Calculations on rhombohedral Hg2Zn2S3Te in R3m (-0.5% isotropic strain within the (11-20) plane) with r²SCAN yield an ε_⊥ (normal to the (11-20) plane) of 0.589 %.
Calculations on Ta2V3W in R-3m (+1% biaxial strain in the (11-20) plane) with r²SCAN yield an ε_⊥ (normal to the (11-20) plane) of -0.997 %.
With HSE, we obtain for KClF6 in R-3m (+0.8% biaxial strain in the (11-20) plane) an ε_⊥ (normal to the (11-20) plane) of -0.565 %.
Calculations on hexagonal WTeO6 in P6/mmm (-1.2% isotropic strain within the (11-20) plane) with r²SCAN yield an ε_⊥ (normal to the (11-20) plane) of 0.396 %.